Heusler MnCo₂Si, germanium substitutional on silicon, site fraction 1/8; DFT (PBEsol); D(E) averaged from about 0.4 eV below to about 0.4 eV above E_F: 0.386 states/eV per atom; DOS spin polarization near E_F: 61.19 %; net spin magnetisation per cell: 40 Bohr magnetons; maximum site-projected spin moment: 2.960 Bohr magnetons
ThTlTe₂Br(010) surface (P2₁/m, no. 11), 8.9 Å thick film; r²SCAN+SOC (remark: doubtful: it includes the strain energy of another functional's geometry); specific surface energy: 0.40 J/m²
Ti₂Pd₃Ag(110) surface (P4/mmm, no. 123), 8.0 Å thick film; HSE06 hybrid DFT (remark: doubtful: it includes the strain energy of another functional's geometry); specific surface energy: 1.59 J/m²
MgZn₅Te₆ (P3m1, no. 156); DD-r²SCANH; calculated maximum gap around the Fermi energy: 2.523 eV; calculated occupied-unoccupied gap: 2.523 eV
Nb₆WZn (I4/mmm, no. 139), gallium substitutional on zinc, site fraction 1/4; r2SCAN meta-GGA; cell length a: 4.629 Å; lattice parameter c: 12.96 Å; average bond length at the dopant site (8 nearest neighbors): 2.818 Å; ΔV_atom/V_atom: 0.095 %
HgZn2O3 (Fdd2); r²SCAN+D3(BJ)-ATM; ΔE_f: -1.15 eV/atom
Al₂SiS (I4̄2d, no. 122); RPA@r²SCAN; ΔE_f: -0.56 eV/atom
CdZnTe₂ (I4̄2d, no. 122); DFT (PBEsol); mean atomic volume: 30.9 Å^3/atom
Sr₂PtZn₇ (P4̄m2, no. 115), neutral antisite platinum on the zinc sublattice (site 1 of 5), cell size N_atoms = 30; DFT (PBEsol); D(E) averaged from about 0.4 eV below to about 0.4 eV above E_F: 0.445 states/eV per atom
SrAgAl₂Si(010) surface (Imm2, no. 44), 4.4 Å thick film; r2SCAN meta-GGA; calculated band gap E_g: 0.00 eV
HfNb2Mo (P4/mmm), Cr substituting for Nb, 1 in 16; r²SCAN+rVV10; D(E) averaged from about 0.4 eV below to about 0.4 eV above E_F: 1.104 states/eV per atom
TaW(311) surface (Fd3̄m, no. 227), 5.8 Å thick film; HSE06 hybrid DFT; work function φ: 3.95 eV